Relaxed structures from a DFT study of Bi at the Σ9 (114)[1-10] symmetric tilt grain boundary in fcc Cu

They can include metastable forms and reference structures, such as a clean host or a free molecule. Learned potentials proposed many of the starting structures, and made any amorphous part.

A slab (1 Bi and 216 Cu atoms), relaxed in r2SCAN with the first 32 atoms held:
217
Lattice="10.1135 0 0 5.0567 10.727 0 0 0 35.8" pbc="T T F"
Cu 0.633 1.252 16.306
Cu 3.161 1.252 16.306
Cu 5.69 1.252 16.306
Cu 8.218 1.252 16.306
Cu 4.426 5.955 16.878
Cu 6.954 5.955 16.878
Cu 9.482 5.955 16.878
Cu 12.01 5.955 16.878
Cu 6.954 10.02 17.302
Cu 9.482 10.02 17.302
Cu 12.01 10.02 17.302
Cu 14.539 10.02 17.302
Cu 1.897 2.639 17.849
Cu 4.426 2.639 17.849
Cu 6.954 2.639 17.849
Cu 9.482 2.639 17.849
Cu 5.69 8.003 17.95
Cu 8.218 8.003 17.95
Cu 10.746 8.003 17.95
Cu 13.274 8.003 17.95
Cu 3.161 4.656 18.496
Cu 5.69 4.656 18.496
Cu 8.218 4.656 18.496
Cu 10.746 4.656 18.496
Cu 0.633 0.592 18.92
Cu 3.161 0.592 18.92
Cu 5.69 0.592 18.92
Cu 8.218 0.592 18.92
Cu 4.426 6.616 19.492
Cu 6.954 6.616 19.492
Cu 9.482 6.616 19.492
Cu 12.01 6.616 19.492
Cu 5.681 8.278 6.502
Cu 8.21 8.278 6.501
Cu 10.738 8.278 6.502
Cu 13.266 8.278 6.501
Cu 4.417 6.105 6.951
Cu 6.946 6.104 6.951
Cu 9.474 6.105 6.951
Cu 12.002 6.106 6.951
Cu 6.945 10.294 7.476
Cu 9.474 10.294 7.477
Cu 12.002 10.294 7.477
Cu 14.53 10.295 7.476
Cu 3.152 4.06 7.905
Cu 5.68 4.061 7.905
Cu 8.209 4.061 7.905
Cu 10.737 4.061 7.905
Cu 4.417 8.009 8.542
Cu 6.945 8.009 8.541
Cu 9.473 8.009 8.542
Cu 12.002 8.009 8.542
Cu 3.152 1.515 8.581
Cu 5.68 1.515 8.581
Cu 8.209 1.515 8.581
Cu 10.737 1.515 8.581
Cu 4.415 5.664 9.338
Cu 6.944 5.664 9.338
Cu 9.472 5.664 9.338
Cu 12 5.664 9.338
Cu 5.682 9.897 9.59
Cu 8.211 9.898 9.59
Cu 10.739 9.897 9.591
Cu 13.268 9.898 9.59
Cu 1.888 3.264 9.946
Cu 4.416 3.264 9.947
Cu 6.945 3.264 9.947
Cu 9.473 3.264 9.946
Cu 5.682 7.437 10.586
Cu 8.21 7.437 10.587
Cu 10.738 7.437 10.585
Cu 13.267 7.437 10.587
Cu 1.892 0.964 10.775
Cu 4.421 0.964 10.776
Cu 6.949 0.964 10.775
Cu 9.478 0.964 10.775
Cu 3.154 5.005 11.399
Cu 5.682 5.005 11.399
Cu 8.211 5.005 11.399
Cu 10.739 5.005 11.4
Cu 4.422 9.294 11.661
Cu 6.95 9.294 11.661
Cu 9.478 9.293 11.662
Cu 12.007 9.294 11.661
Cu 3.159 2.7 12.144
Cu 5.688 2.7 12.144
Cu 8.216 2.7 12.144
Cu 10.744 2.7 12.145
Cu 4.423 6.779 12.633
Cu 6.95 6.779 12.633
Cu 9.479 6.779 12.632
Cu 12.007 6.779 12.631
Cu 0.633 0.368 12.877
Cu 3.162 0.368 12.876
Cu 5.69 0.368 12.876
Cu 8.218 0.368 12.876
Cu 4.425 4.416 13.567
Cu 6.954 4.416 13.567
Cu 9.481 4.416 13.568
Cu 12.01 4.416 13.568
Cu 5.69 8.623 13.688
Cu 8.218 8.623 13.689
Cu 10.747 8.622 13.688
Cu 13.275 8.623 13.688
Cu 1.899 2.119 14.315
Cu 4.427 2.12 14.314
Cu 6.956 2.12 14.314
Cu 9.484 2.119 14.314
Cu 3.161 6.211 14.731
Cu 5.689 6.21 14.733
Cu 8.218 6.211 14.731
Cu 10.746 6.211 14.732
Cu 6.955 10.402 14.883
Cu 9.485 10.402 14.883
Cu 12.013 10.402 14.882
Cu 14.541 10.402 14.882
Cu 4.425 8.118 15.766
Cu 6.953 8.119 15.767
Cu 9.482 8.119 15.766
Cu 12.01 8.118 15.766
Cu 3.16 3.863 15.871
Cu 5.688 3.863 15.871
Cu 8.216 3.863 15.872
Cu 10.744 3.863 15.87
Cu 4.422 9.228 19.929
Cu 6.955 9.227 19.929
Cu 9.482 9.228 19.928
Cu 12.009 9.229 19.928
Cu 3.164 2.755 20.032
Cu 5.691 2.755 20.032
Cu 8.217 2.755 20.032
Cu 10.747 2.754 20.029
Cu 3.164 5.037 20.914
Cu 5.691 5.04 20.915
Cu 8.218 5.038 20.913
Cu 10.748 5.035 20.915
Cu 1.898 0.848 21.069
Cu 4.427 0.848 21.068
Cu 6.953 0.847 21.068
Cu 9.481 0.848 21.069
Cu 5.69 7.485 21.477
Cu 8.22 7.484 21.487
Cu 10.748 7.484 21.485
Cu 13.274 7.483 21.487
Cu 1.9 3.255 22.106
Cu 4.43 3.259 22.111
Cu 6.95 3.259 22.111
Cu 9.48 3.255 22.106
Cu 5.69 9.782 22.228
Cu 8.22 9.781 22.236
Cu 10.746 9.78 22.236
Cu 13.272 9.781 22.237
Cu 4.425 5.731 22.922
Cu 6.956 5.731 22.921
Cu 9.483 5.729 22.917
Cu 12.01 5.729 22.917
Cu 3.161 1.415 23.172
Cu 5.687 1.415 23.175
Cu 8.213 1.415 23.174
Cu 10.744 1.421 23.169
Cu 4.428 8.066 23.648
Cu 6.949 8.065 23.646
Cu 9.481 8.06 23.658
Cu 12.008 8.06 23.658
Cu 3.158 3.928 24.132
Cu 5.687 3.935 24.147
Cu 8.215 3.927 24.132
Cu 10.743 3.92 24.127
Cu 6.944 10.373 24.4
Cu 9.476 10.369 24.409
Cu 12.004 10.368 24.409
Cu 14.536 10.374 24.401
Cu 3.156 6.326 25.022
Cu 5.686 6.328 25.015
Cu 8.215 6.325 25.02
Cu 10.743 6.318 25.021
Cu 1.892 2.068 25.22
Cu 4.417 2.079 25.219
Cu 6.947 2.079 25.219
Cu 9.472 2.068 25.22
Cu 5.682 8.635 25.845
Cu 8.203 8.639 25.837
Cu 10.738 8.63 25.841
Cu 13.274 8.639 25.837
Cu 4.412 4.538 26.217
Cu 6.954 4.537 26.217
Cu 9.48 4.52 26.204
Cu 11.999 4.52 26.204
Cu 0.622 0.308 26.468
Cu 3.167 0.296 26.475
Cu 5.679 0.295 26.47
Cu 8.192 0.296 26.475
Cu 4.437 6.882 27.209
Cu 6.924 6.881 27.209
Cu 9.413 6.86 27.186
Cu 12.059 6.861 27.186
Cu 3.151 2.65 27.267
Cu 5.681 2.642 27.266
Cu 8.211 2.649 27.267
Cu 10.738 2.66 27.27
Cu 6.938 9.428 27.893
Cu 9.455 9.402 27.948
Cu 12.019 9.401 27.948
Cu 14.535 9.428 27.893
Cu 3.155 4.929 28.341
Cu 5.681 4.926 28.328
Cu 8.206 4.929 28.341
Cu 10.738 4.942 28.379
Cu 0.625 0.742 28.858
Cu 3.149 0.747 28.857
Cu 5.682 0.744 28.861
Cu 8.215 0.746 28.857
Cu 1.889 2.909 29.312
Cu 4.418 2.913 29.307
Cu 6.945 2.913 29.307
Cu 9.473 2.909 29.312
Bi 10.734 7.498 29.452

A slab (1 Bi and 215 Cu atoms), relaxed in r2SCAN with the first 32 atoms held:
216
Lattice="10.1135 0 0 5.0567 10.727 0 0 0 35.8" pbc="T T F"
Cu 0.633 1.252 16.306
Cu 3.161 1.252 16.306
Cu 5.69 1.252 16.306
Cu 8.218 1.252 16.306
Cu 4.426 5.955 16.878
Cu 6.954 5.955 16.878
Cu 9.482 5.955 16.878
Cu 12.01 5.955 16.878
Cu 6.954 10.02 17.302
Cu 9.482 10.02 17.302
Cu 12.01 10.02 17.302
Cu 14.539 10.02 17.302
Cu 1.897 2.639 17.849
Cu 4.426 2.639 17.849
Cu 6.954 2.639 17.849
Cu 9.482 2.639 17.849
Cu 5.69 8.003 17.95
Cu 8.218 8.003 17.95
Cu 10.746 8.003 17.95
Cu 13.274 8.003 17.95
Cu 3.161 4.656 18.496
Cu 5.69 4.656 18.496
Cu 8.218 4.656 18.496
Cu 10.746 4.656 18.496
Cu 0.633 0.592 18.92
Cu 3.161 0.592 18.92
Cu 5.69 0.592 18.92
Cu 8.218 0.592 18.92
Cu 4.426 6.616 19.492
Cu 6.954 6.616 19.492
Cu 9.482 6.616 19.492
Cu 12.01 6.616 19.492
Cu 5.681 8.277 6.5
Cu 8.21 8.277 6.5
Cu 10.738 8.277 6.499
Cu 13.266 8.277 6.5
Cu 4.418 6.104 6.949
Cu 6.946 6.104 6.948
Cu 9.475 6.104 6.948
Cu 12.003 6.104 6.949
Cu 6.945 10.294 7.475
Cu 9.474 10.294 7.475
Cu 12.002 10.293 7.475
Cu 14.53 10.293 7.475
Cu 3.152 4.06 7.904
Cu 5.681 4.06 7.904
Cu 8.209 4.06 7.903
Cu 10.737 4.06 7.903
Cu 4.417 8.008 8.54
Cu 6.945 8.008 8.54
Cu 9.474 8.009 8.54
Cu 12.002 8.008 8.54
Cu 3.152 1.514 8.579
Cu 5.68 1.514 8.579
Cu 8.209 1.514 8.579
Cu 10.737 1.515 8.579
Cu 4.415 5.663 9.337
Cu 6.944 5.663 9.336
Cu 9.472 5.663 9.336
Cu 12.001 5.663 9.337
Cu 5.683 9.896 9.589
Cu 8.211 9.896 9.588
Cu 10.739 9.896 9.589
Cu 13.268 9.896 9.589
Cu 1.888 3.263 9.946
Cu 4.417 3.263 9.946
Cu 6.945 3.263 9.946
Cu 9.474 3.264 9.945
Cu 5.682 7.436 10.584
Cu 8.211 7.437 10.584
Cu 10.739 7.436 10.585
Cu 13.267 7.436 10.584
Cu 1.893 0.963 10.774
Cu 4.421 0.963 10.774
Cu 6.949 0.963 10.774
Cu 9.478 0.963 10.774
Cu 3.155 5.004 11.399
Cu 5.683 5.005 11.398
Cu 8.211 5.004 11.398
Cu 10.739 5.005 11.398
Cu 4.422 9.293 11.661
Cu 6.951 9.293 11.66
Cu 9.479 9.293 11.66
Cu 12.007 9.293 11.661
Cu 3.159 2.699 12.143
Cu 5.688 2.7 12.143
Cu 8.217 2.7 12.143
Cu 10.745 2.7 12.143
Cu 4.423 6.779 12.63
Cu 6.952 6.779 12.63
Cu 9.479 6.779 12.631
Cu 12.008 6.779 12.632
Cu 0.633 0.368 12.875
Cu 3.162 0.368 12.875
Cu 5.69 0.368 12.876
Cu 8.218 0.368 12.875
Cu 4.425 4.416 13.567
Cu 6.953 4.416 13.567
Cu 9.481 4.416 13.566
Cu 12.01 4.416 13.566
Cu 5.69 8.623 13.687
Cu 8.219 8.623 13.688
Cu 10.747 8.623 13.688
Cu 13.275 8.622 13.689
Cu 1.899 2.119 14.314
Cu 4.427 2.119 14.313
Cu 6.956 2.12 14.313
Cu 9.484 2.12 14.314
Cu 3.162 6.211 14.731
Cu 5.69 6.211 14.73
Cu 8.218 6.211 14.731
Cu 10.746 6.21 14.731
Cu 6.956 10.402 14.882
Cu 9.485 10.402 14.883
Cu 12.013 10.402 14.883
Cu 14.541 10.402 14.882
Cu 4.426 8.119 15.766
Cu 6.953 8.118 15.766
Cu 9.482 8.118 15.766
Cu 12.009 8.119 15.766
Cu 3.16 3.864 15.87
Cu 5.688 3.862 15.872
Cu 8.216 3.863 15.87
Cu 10.745 3.863 15.87
Cu 4.427 9.23 19.929
Cu 6.954 9.23 19.928
Cu 9.48 9.226 19.928
Cu 12.013 9.227 19.93
Cu 3.16 2.755 20.032
Cu 5.69 2.756 20.033
Cu 8.22 2.755 20.034
Cu 10.747 2.756 20.03
Cu 3.162 5.039 20.915
Cu 5.692 5.039 20.917
Cu 8.222 5.039 20.917
Cu 10.749 5.038 20.913
Cu 1.895 0.848 21.07
Cu 4.425 0.848 21.065
Cu 6.955 0.849 21.066
Cu 9.486 0.848 21.07
Cu 5.691 7.491 21.482
Cu 8.219 7.485 21.484
Cu 10.748 7.479 21.486
Cu 13.278 7.485 21.484
Cu 1.896 3.258 22.11
Cu 4.424 3.258 22.11
Cu 6.956 3.259 22.11
Cu 9.485 3.258 22.111
Cu 5.689 9.784 22.245
Cu 8.214 9.784 22.238
Cu 10.746 9.777 22.224
Cu 13.277 9.784 22.238
Cu 4.425 5.734 22.919
Cu 6.955 5.734 22.919
Cu 9.485 5.726 22.923
Cu 12.008 5.726 22.923
Cu 3.155 1.415 23.169
Cu 5.688 1.415 23.164
Cu 8.22 1.415 23.168
Cu 10.744 1.418 23.175
Cu 9.479 8.06 23.65
Cu 4.423 8.069 23.656
Cu 6.953 8.068 23.656
Cu 12.011 8.061 23.65
Cu 3.156 3.927 24.136
Cu 5.687 3.93 24.133
Cu 8.217 3.928 24.136
Cu 10.743 3.923 24.142
Cu 6.938 10.376 24.427
Cu 9.477 10.369 24.396
Cu 12.004 10.369 24.396
Cu 14.543 10.378 24.427
Cu 3.153 6.32 25.02
Cu 5.685 6.331 25.011
Cu 8.218 6.321 25.02
Cu 10.742 6.32 25.026
Cu 1.884 2.071 25.227
Cu 4.417 2.074 25.209
Cu 6.948 2.074 25.21
Cu 9.481 2.071 25.227
Cu 5.682 8.634 25.849
Cu 8.212 8.63 25.842
Cu 10.737 8.625 25.833
Cu 13.264 8.629 25.84
Cu 4.422 4.537 26.201
Cu 6.945 4.538 26.202
Cu 9.479 4.524 26.217
Cu 12 4.523 26.216
Cu 3.153 0.3 26.467
Cu 5.68 0.302 26.458
Cu 8.208 0.3 26.466
Cu 0.623 0.307 26.556
Cu 4.417 6.88 27.2
Cu 6.947 6.88 27.202
Cu 9.473 6.888 27.211
Cu 12.004 6.888 27.21
Cu 3.158 2.65 27.256
Cu 8.206 2.65 27.256
Cu 10.739 2.623 27.298
Cu 5.682 2.652 27.251
Cu 6.978 9.361 27.887
Cu 9.488 9.416 27.885
Cu 11.986 9.415 27.884
Cu 14.494 9.36 27.886
Cu 3.155 4.952 28.316
Cu 5.682 4.957 28.312
Cu 8.209 4.952 28.318
Cu 10.739 4.957 28.32
Cu 5.682 0.757 28.843
Cu 3.229 0.752 28.857
Cu 8.134 0.752 28.855
Cu 1.919 2.995 29.305
Cu 4.431 2.955 29.294
Cu 6.933 2.955 29.294
Cu 9.445 2.995 29.305
Bi 0.625 0.485 29.589

A slab (1 Bi and 215 Cu atoms), relaxed in r2SCAN with the first 32 atoms held:
216
Lattice="10.1135 0 0 5.0567 10.727 0 0 0 35.8" pbc="T T F"
Cu 0.633 1.252 16.306
Cu 3.161 1.252 16.306
Cu 5.69 1.252 16.306
Cu 8.218 1.252 16.306
Cu 4.426 5.955 16.878
Cu 6.954 5.955 16.878
Cu 9.482 5.955 16.878
Cu 12.01 5.955 16.878
Cu 6.954 10.02 17.302
Cu 9.482 10.02 17.302
Cu 12.01 10.02 17.302
Cu 14.539 10.02 17.302
Cu 1.897 2.639 17.849
Cu 4.426 2.639 17.849
Cu 6.954 2.639 17.849
Cu 9.482 2.639 17.849
Cu 5.69 8.003 17.95
Cu 8.218 8.003 17.95
Cu 10.746 8.003 17.95
Cu 13.274 8.003 17.95
Cu 3.161 4.656 18.496
Cu 5.69 4.656 18.496
Cu 8.218 4.656 18.496
Cu 10.746 4.656 18.496
Cu 0.633 0.592 18.92
Cu 3.161 0.592 18.92
Cu 5.69 0.592 18.92
Cu 8.218 0.592 18.92
Cu 4.426 6.616 19.492
Cu 6.954 6.616 19.492
Cu 9.482 6.616 19.492
Cu 12.01 6.616 19.492
Cu 5.681 8.277 6.5
Cu 8.209 8.277 6.5
Cu 10.737 8.277 6.501
Cu 13.266 8.277 6.501
Cu 12.002 6.104 6.95
Cu 4.417 6.105 6.95
Cu 6.945 6.105 6.951
Cu 9.473 6.105 6.951
Cu 6.945 10.293 7.476
Cu 9.473 10.293 7.476
Cu 12.002 10.294 7.476
Cu 14.53 10.293 7.476
Cu 3.152 4.06 7.905
Cu 5.68 4.06 7.904
Cu 8.208 4.061 7.904
Cu 10.737 4.061 7.905
Cu 4.416 8.009 8.541
Cu 6.944 8.009 8.541
Cu 9.473 8.009 8.541
Cu 12.001 8.009 8.541
Cu 3.152 1.515 8.58
Cu 5.68 1.514 8.581
Cu 8.208 1.514 8.581
Cu 10.736 1.515 8.58
Cu 4.415 5.664 9.338
Cu 6.943 5.664 9.338
Cu 9.471 5.664 9.338
Cu 12 5.664 9.337
Cu 5.682 9.897 9.59
Cu 8.211 9.897 9.59
Cu 10.739 9.897 9.59
Cu 13.267 9.897 9.59
Cu 1.888 3.264 9.945
Cu 4.417 3.264 9.946
Cu 6.945 3.264 9.947
Cu 9.473 3.264 9.946
Cu 5.681 7.438 10.585
Cu 8.21 7.438 10.585
Cu 10.738 7.437 10.585
Cu 13.267 7.437 10.586
Cu 1.893 0.964 10.774
Cu 4.421 0.964 10.776
Cu 6.949 0.964 10.775
Cu 9.477 0.964 10.776
Cu 3.153 5.005 11.399
Cu 5.682 5.005 11.4
Cu 8.21 5.005 11.4
Cu 10.739 5.005 11.399
Cu 4.422 9.294 11.662
Cu 6.95 9.294 11.661
Cu 9.478 9.294 11.662
Cu 12.007 9.294 11.662
Cu 3.159 2.7 12.143
Cu 5.688 2.7 12.145
Cu 8.216 2.7 12.145
Cu 10.744 2.7 12.143
Cu 4.422 6.78 12.631
Cu 6.95 6.78 12.629
Cu 9.479 6.779 12.632
Cu 12.007 6.779 12.631
Cu 0.633 0.369 12.876
Cu 3.161 0.368 12.876
Cu 5.69 0.368 12.876
Cu 8.218 0.368 12.877
Cu 4.424 4.416 13.568
Cu 6.953 4.417 13.57
Cu 9.482 4.416 13.568
Cu 12.01 4.416 13.569
Cu 5.69 8.623 13.689
Cu 8.218 8.623 13.689
Cu 10.746 8.622 13.689
Cu 13.275 8.622 13.689
Cu 1.899 2.12 14.314
Cu 4.426 2.12 14.314
Cu 6.955 2.12 14.315
Cu 9.485 2.12 14.314
Cu 3.161 6.211 14.731
Cu 5.69 6.211 14.73
Cu 8.217 6.211 14.73
Cu 10.746 6.211 14.731
Cu 6.955 10.402 14.882
Cu 9.484 10.402 14.883
Cu 12.013 10.402 14.883
Cu 14.541 10.402 14.882
Cu 4.425 8.118 15.767
Cu 6.953 8.118 15.766
Cu 9.482 8.118 15.767
Cu 12.009 8.118 15.767
Cu 3.159 3.864 15.873
Cu 5.687 3.863 15.871
Cu 8.217 3.863 15.872
Cu 10.745 3.864 15.874
Cu 4.426 9.229 19.924
Cu 6.953 9.224 19.929
Cu 9.48 9.227 19.926
Cu 12.01 9.229 19.927
Cu 3.16 2.756 20.032
Cu 5.689 2.756 20.032
Cu 8.221 2.755 20.032
Cu 10.749 2.756 20.032
Cu 3.161 5.041 20.921
Cu 5.69 5.04 20.92
Cu 8.22 5.04 20.918
Cu 10.75 5.042 20.92
Cu 1.897 0.843 21.066
Cu 4.425 0.848 21.066
Cu 6.954 0.849 21.066
Cu 9.482 0.848 21.065
Cu 5.689 7.482 21.488
Cu 8.22 7.482 21.488
Cu 10.747 7.488 21.478
Cu 13.276 7.487 21.479
Cu 1.897 3.258 22.11
Cu 4.424 3.259 22.11
Cu 6.953 3.256 22.105
Cu 9.484 3.259 22.11
Cu 5.687 9.777 22.231
Cu 8.219 9.777 22.23
Cu 10.746 9.781 22.23
Cu 13.273 9.782 22.23
Cu 4.422 5.736 22.925
Cu 6.955 5.734 22.925
Cu 9.486 5.736 22.925
Cu 12.01 5.741 22.93
Cu 3.157 1.415 23.164
Cu 5.688 1.415 23.168
Cu 8.215 1.415 23.169
Cu 10.746 1.416 23.165
Cu 4.417 8.061 23.662
Cu 6.953 8.062 23.655
Cu 9.487 8.061 23.661
Cu 12.008 8.066 23.654
Cu 3.154 3.938 24.133
Cu 5.687 3.936 24.128
Cu 8.216 3.935 24.128
Cu 10.748 3.937 24.133
Cu 6.948 10.362 24.395
Cu 9.473 10.367 24.394
Cu 12.005 10.371 24.408
Cu 14.537 10.367 24.395
Cu 3.144 6.329 25.044
Cu 5.678 6.325 25.023
Cu 8.222 6.324 25.023
Cu 10.756 6.327 25.043
Cu 1.89 2.065 25.212
Cu 4.412 2.083 25.204
Cu 6.947 2.098 25.208
Cu 9.482 2.083 25.204
Cu 13.259 8.639 25.85
Cu 5.675 8.619 25.852
Cu 8.217 8.618 25.851
Cu 10.747 8.637 25.85
Cu 4.411 4.52 26.202
Cu 6.947 4.541 26.201
Cu 9.483 4.519 26.202
Cu 12.004 4.511 26.212
Cu 5.661 0.34 26.439
Cu 8.228 0.341 26.439
Cu 0.627 0.286 26.457
Cu 3.148 0.285 26.457
Cu 9.463 6.849 27.212
Cu 4.428 6.851 27.212
Cu 6.946 6.874 27.213
Cu 3.156 2.608 27.264
Cu 10.735 2.607 27.264
Cu 5.682 2.664 27.261
Cu 8.209 2.664 27.261
Cu 6.945 9.402 27.888
Cu 9.478 9.435 27.893
Cu 14.525 9.435 27.893
Cu 12.002 9.639 27.916
Cu 5.694 4.915 28.327
Cu 8.197 4.915 28.327
Cu 3.196 4.803 28.37
Cu 10.696 4.802 28.37
Bi 12.002 7.12 28.368
Cu 0.626 0.7 28.859
Cu 3.154 0.701 28.859
Cu 5.666 0.78 28.862
Cu 8.227 0.78 28.862
Cu 1.889 2.828 29.319
Cu 4.421 2.872 29.325
Cu 6.946 2.917 29.315
Cu 9.471 2.871 29.324
